Simulation summary

| Compound | Method | Remark | Valence-band offset (film minus the substrate) [eV] | Conduction-band offset (film minus the substrate) [eV] |
|---|---|---|---|---|
| hexagonal BaAgSb (0001)/rhombohedral Bi2Te2Se (0001) heterojunction | r2SCAN+rVV10 with HSE06 band edges | - | 1.78 | 1.84 |
| orthorhombic GeSe (100)/TiO2 (100) (P42/mnm) heterojunction | r2SCAN+rVV10 with HSE06 band edges | - | 2.99 | 0.947 |
| tetragonal BaAu2O4 (101)/hexagonal TlInS2 (0001) heterojunction | r2SCAN+rVV10 with HSE06 band edges | - | -0.938 | 1.28 |
| F-43m ScPtSb(110) on Pm-3m TlCl(110) | r2SCAN+rVV10 with HSE06 band edges | - | 2.48 | 0.990 |
| tetragonal CuGaS2 (101)/orthorhombic Ca2SiO4 (010) heterojunction | r2SCAN+rVV10 with HSE06 band edges | - | 3.04 | -0.704 |
| I-42d CuInSe2(110) on Pmc21 ScAlN2(110) [wurtzite (10-10)] | r2SCAN+rVV10 with HSE06 band edges | - | 0.991 | -2.48 |
| R-3m NaYS2(0001) on R-3m RbDyS2(0001) | r2SCAN+rVV10 with HSE06 band edges | 4f levels left out | -0.232 | -0.190 |
| palmierite-type Sr3V2O8 (01-12)/cubic SrTiO3 (110) heterojunction | r2SCAN+rVV10 with HSE06 band edges | - | -0.588 | 1.31 |
| zircon-type ZrSiO4 (110)/orthorhombic Ca2Ge (100) heterojunction | r2SCAN+rVV10 with HSE06 band edges | - | -5.58 | 0.210 |
| rhombohedral RbErS2 (0001)/orthorhombic SrZnO2 (001) heterojunction | r2SCAN+rVV10 with HSE06 band edges | 4f levels left out | 3.27 | 2.58 |
| rhombohedral KYS2 (10-14)/trigonal MgCl2 (0001) heterojunction | r2SCAN+rVV10 with HSE06 band edges | - | 3.77 | 0.0250 |
| monoclinic ZnV2O6 (001)/cubic Si (111) heterojunction, coincidence cell 4 | r2SCAN+rVV10 with HSE06 band edges | - | -2.58 | -0.109 |